{"compound": "K3TiTa2O9", "space_group": "P-3m1", "system": "neutral Ti-on-Ta antisite, 30-atom cell, from the pure elements", "method": "AM05", "remark": "doubtful: it includes the strain energy of another functional's geometry", "energy of formation [eV]": 2.2}
{"compound": "BaIn2Te4", "space_group": "P4/nbm", "system": "neutral In vacancy (site 1 of 2), 28-atom cell", "method": "r2SCAN", "mean outward displacement of first-shell atoms from the defect site [Å]": -0.273, "maximum displacement of a host atom from its unrelaxed position [Å]": 0.999}
{"compound": "Zr₄AlAs(101) surface", "space_group": "P4/mcc", "system": "4.2 Å thick", "method": "r2SCAN", "work function φ [eV]": 3.7}
{"compound": "Ca₂MgRh₃(101̄0) surface", "space_group": "P6₃/mmc", "system": "4.7 Å thick", "method": "PBEsol", "calculated band gap [eV]": 0.0}
{"compound": "BaZrO₃ (barium zirconium oxide)", "space_group": "R3̄c", "system": "(101̄0) surface plane, 6.8 Å thick", "method": "HSE06", "mean nearest-neighbour distance [Å]": 2.073, "separation of the film's two opposite outermost atomic planes [Å]": 6.727, "shortest interatomic distance [Å]": 1.898}
{"compound": "Hf6ZnSn2", "system": "(10-10) film, about 13 Å thick (on the ordered crystal's own axes)", "method": "HSEsol", "remark": "doubtful: the average over energy may be far from the value at the Fermi level itself, and can even change the other way", "DOS within ~0.2 eV of EF [states/eV per atom]": 0.682}
{"compound": "Rh₄Pt₅Zn(110) surface", "space_group": "P4/mmm", "system": "5.8 Å thick", "method": "HSE06", "DOS within ~0.2 eV of EF [states/eV per atom]": 0.832}
{"compound": "NaO", "space_group": "Cmce", "system": "(110) surface, 4.3 Å film", "method": "PBEsol", "surface energy γ [J m⁻²]": 0.5}